Computed values

| Compound | Symmetry | System | Theory | Remark | Result |
|---|---|---|---|---|---|
| SrPt$_2$SiGe | I4mm | - | MACE-MPA-0 (machine-learned potential) | - | average volume per atom 19.5 Å3/atom |
| Pd$_5$Au$_2$Cu | I4/mmm | ε_[100] = +2.25%, uniaxial | EAM (force field) | - | strain energy 2.478 meV per atom; σ (uniaxial, tension positive) 2.219 GPa |
| CoBr$_3$ | C2/m | - | r2SCAN+rVV10 | - | bulk elastic modulus 26 GPa |
| Ca$_4$CoNi$_3$Ga$_8$ | Cm | - | DFT (r2SCAN) | - | DOS within ~0.4 eV of E$_F$ 0.495 states/eV per atom |
| Al4C2SSe | I-4 | - | MS2 | - | calculated band gap 1.77 eV |
| Al$_2$Au$_2$Sn | P3m1 | - | MACE-MPA-0 (machine-learned potential) | - | lowest optical-branch frequency at the BZ center (negative for an imaginary mode) 63.76 1/cm |
| Zn$_3$Ga$_3$Si$_2$TaO$_{14}$ | P321 | constrained to the Zn$_3$Al$_3$Si$_2$TaO$_{14}$ lattice | DFT (PBEsol) | doubtful | harmonic mean of the directional hole effective masses 4.780 m₀ |
| Pb$_2$HgTe$_3$ | Immm | - | SCAN | - | DOS within ~0.2 eV of E$_F$ 0.314 states/eV per atom |
| Nb4Co3Ni3Cu2 | Pm | +1.6% biaxial strain in the (001) plane | DFT (PBEsol) | - | average volume per atom 12.8 Å3/atom |
| AlGaSSe2 | Cm | Cm order with 57% unlike pairs | evGW0@r2SCAN | - | calculated band gap 3.37 eV |
| Pb$_4$H$_6$Cl$_{10}$Si$_4$ | P$\bar{1}$ | 1.5 GPa | rVV10 | - | lowest optical-branch frequency at the BZ center (negative for an imaginary mode) 21.80 1/cm |
| ludlockite PbFe$_4$As$_{10}$O$_{22}$ | - | (001) in-plane biaxial strain of +1%, no out-of-plane cell relaxation | HISS | not the ground state | highest spin moment of any atom 4.276 μ_B |